DFT results

Within WC, Zn₂BaO₃ (space group Immm, #71) is found to have a hole mass (harmonic mean over directions) of 0.911 m_e.
ZrLa₂MgO₆ (space group C2/m, #12) was studied in PBEsol, where its energy of formation equals -3.36 eV/atom.